Computed values

Crystal & System & Functional & Remark & Result \\
\hline
wurtzite AlN alloyed with Zn and V at 16.7% and 8.33% of the cation sites, respectively & zero stress, single Al36Zn8V4N48 SQS, monodomain state & DFT (r2SCAN) & not checked against measurements; the gap is narrow, which makes responses unsure & piezoelectric constant e33 1.33 C/m²; piezoelectric constant e31 -0.45 C/m²; piezoelectric constant e15 -0.21 C/m²; piezoelectric constant e31,f of a clamped film -0.88 C/m² \\
Si vacancy near the interface of SiO2 on 4H-SiC(11-20) & 4H-SiC side of interface 2, depth 6.8 Å, site with 4 C neighbors & DFT (r2SCAN) & one site in one model; the same calculation in HSE06 missed its lab check & transition level above valence band of 4H-SiC (-1/-2) 2.08 eV; transition level above valence band of 4H-SiC (-2/-3) 2.35 eV \\
clean amorphous InGaZnO4 & F atom (in CF; bonded to C) of reacted CF2 (split into CF (on Ga and O) and F (on Ga and Zn)), adsorbate coverage of 0.86 per nm² & r2SCAN on r2SCAN+rVV10 geometries & one small patch, and a learned potential made the glass; other products may be lower; less sure, as electrons probably drifted into a level that the hole pulls down & Bader charge of F (with the core hole, counting its charge) 0.06 e; adsorbate's gain of Bader electrons with the core hole (which overstates the charge transfer) 0.43 \\
AlAs (aluminum arsenide) & oxygen in an interstitial position, defect charge -2, carrier-phonon scattering not included & r2SCAN + T-matrix and Boltzmann transport & this method missed its lab check on dopants that give free carriers; the defect's scattering is probably a little low & lattice thermal conductivity at 300 K (1e17 defects/cm³) 100 W/(m K); lattice thermal conductivity at 300 K (1e18 defects/cm³) 96.4 W/(m K); lattice thermal conductivity at 300 K (1e19 defects/cm³) 74.0 W/(m K); lattice thermal conductivity at 300 K (1e20 defects/cm³) 33.8 W/(m K); lattice thermal conductivity at 300 K (1e21 defects/cm³) 12.1 W/(m K) \\